Simulation summary

| Crystal | Case | Functional | Remark | Activation barrier from the separately adsorbed reactants [eV] |
|---|---|---|---|---|
| CH2C(C)C(C)CH2O + O → CH2C(C)C(C)CHO + OH reaction with all species adsorbed on Ru(0001) | - | r2SCAN+rVV10//rev-vdW-DF2 | the same calculation in rev-vdW-DF2 missed its lab check | 2.01 |
| elementary step MoOCl4* + H* ⟶ MoOCl3* + HCl* on H-precovered Mo(110) at 10.7 H per nm² | simulation cell of 1.12 nm² in the surface plane | r2SCAN+rVV10//rev-vdW-DF2 | the same calculation in rev-vdW-DF2 missed its lab check on clean surfaces' barriers; an adsorbed state may be short-lived; it may split as it lands; the layer rearranges into a higher form than its reference, and a lower one may exist; only an estimate, as no saddle converged | 2.24 |